Computed values

optPBE-vdW gives Cu_Ga (q = 0) in GaCu₂Mn [P4/mmm, #123] (32-atom cell) a density of states within about 0.4 eV of the Fermi level of 0.516 states/eV per atom, a spin polarisation near the Fermi level of -4.91 %, a net spin moment of the cell of 0.937 μB and a largest spin moment on one atom of 3.168 μB.
DFT-PBEsol predicts that Al_Zn (q = 0) (9-fold site) in Al₂Zn₁₃ [R3̄m, #166] (30-atom cell) has a density of states within about 0.4 eV of the Fermi level of 0.270 states/eV per atom.
DFT-r2SCAN gives AlInNi₆ [P4/mmm, #123] a density of states within about 0.4 eV of the Fermi level of 0.690 states/eV per atom, a spin polarisation near the Fermi level of -48.53 % and a largest spin moment on one atom of 0.431 μB.
DFT-PBEsol gives PdPtCu5 [Cm] a density of states within about 0.4 eV of the Fermi level of 0.373 states/eV per atom.
HSEsol gives Al₂TaTi₃C₂ [P3m1, #156] a density of states within about 0.4 eV of the Fermi level of 0.260 states/eV per atom.
DFT-r2SCAN predicts that Al_Fe (next to 3 Co, 7 Fe and 4 Ge) in CoFe₄Ge₂ [R3̄m, #166] (1 in 16) has a density of states within about 0.4 eV of the Fermi level of 0.534 states/eV per atom, a spin polarisation near the Fermi level of -34.56 %, a net spin moment of the cell of 41.24 μB and a largest spin moment on one atom of 2.812 μB.
DFT-r2SCAN gives SrPd2P4 [I4/mmm] a density of states within about 0.4 eV of the Fermi level of 0.209 states/eV per atom, a shear modulus (Hill average) of 37.82 GPa, a Young's modulus (Hill average) of 100.7 GPa, an elastic constant C11 of 184.1 GPa, an elastic constant C12 of 42.79 GPa and an elastic constant C13 of 72.37 GPa.
r²SCAN+D3(BJ)-ATM+SOC gives a neutral Pt interstitial in Ba6IrPtAu2 [R3] (30-atom cell) a density of states within about 0.4 eV of the Fermi level of 0.596 states/eV per atom.
DFT-PBEsol predicts that In_Sn in SnNi₂Pd [P4/mmm, #123] (12.5% In) has a density of states within about 0.4 eV of the Fermi level of 0.858 states/eV per atom.
HISS predicts that Ca₄Sr₂Ba [P3m1, #156] has a density of states within about 0.4 eV of the Fermi level of 0.997 states/eV per atom.
DFT (LDA) predicts that InZnBa₂ [I4/mmm, #139] has a density of states within about 0.4 eV of the Fermi level of 0.721 states/eV per atom.
DFT-PBEsol gives Hf_Ti in Nb₂Ti₃Ge₃ [P6₃/mcm, #193] (1 in 12) a density of states within about 0.4 eV of the Fermi level of 0.708 states/eV per atom.
AM05 predicts that SnAu₃Ba₂Sb₄ [C222, #21] has a density of states within about 0.4 eV of the Fermi level of 0.335 states/eV per atom.
DFT-r2SCAN gives Ni_W in omega-WB₂ (1 in 16) a density of states within about 0.4 eV of the Fermi level of 0.255 states/eV per atom.
DFT-PBEsol gives V_Cu (q = 0) in AlCuCr [P4/nmm, #129] (24-atom cell) a density of states within about 0.4 eV of the Fermi level of 0.503 states/eV per atom.
DFT-PBEsol gives Rb2WClI5 [I4mm] a density of states within about 0.4 eV of the Fermi level of 0.765 states/eV per atom and a highest zone-centre vibration of the computed cell of 300.4 cm⁻¹.
HSE03 predicts that Pt_Fe in FeCo₂Si [Fm3̄m, #225] (25% Pt) has a density of states within about 0.4 eV of the Fermi level of 0.149 states/eV per atom, a spin polarisation near the Fermi level of 67.26 %, a net spin moment of the cell of 22 μB and a largest spin moment on one atom of 3.324 μB.
DFT-HSE06 predicts that Ag₂Au₅ [C2/c, #15] has a density of states within about 0.4 eV of the Fermi level of 0.231 states/eV per atom.
DFT-r2SCAN gives Co₈RuFeZr₂ [P4̄m2, #115] a density of states within about 0.4 eV of the Fermi level of 0.965 states/eV per atom, a spin polarisation near the Fermi level of -58.48 %, a largest spin moment on one atom of 3.137 μB and an energy of mixing from ZrFeCo4 and ZrRuCo4 in the F-43m structure of -2.221 meV/atom.
DFT-HSE06 predicts that K_Sr (3-fold site) in AgSr₂ [C2/m, #12] (1 in 24) has a density of states within about 0.4 eV of the Fermi level of 0.655 states/eV per atom.
DFT (LDA) predicts that CsCl-type InPd has a density of states within about 0.4 eV of the Fermi level of 0.343 states/eV per atom.
DFT-r2SCAN gives Mn_Al (q = 0) (site 1 of 3) in Al₅Mn [P6₃22, #182] (36-atom cell) a density of states within about 0.4 eV of the Fermi level of 0.383 states/eV per atom, a spin polarisation near the Fermi level of 12.45 %, a net spin moment of the cell of 12.64 μB and a largest spin moment on one atom of 3.101 μB.
DFT (LDA) predicts that Bi_Si (site 1 of 2) in Zn₃Rh₂MgSi₂ [P3m1, #156] (1 in 8) has a density of states within about 0.4 eV of the Fermi level of 0.206 states/eV per atom.
DFT-PBEsol gives Co_Rh in RhNbAs₂ [Pnma, #62] (1 in 8) a density of states within about 0.4 eV of the Fermi level of 0.498 states/eV per atom.